DFT results

## monoclinic Rb2Na2Cd2Te3Se (Pm)
SevenNet-0 (machine-learned potential) results
remark: doubtful: the cell and its end members may not have kept one structure
energy of mixing from RbNaCdTe2 and RbNaCdSe2 in the P2/m structure: 2.057 meV/atom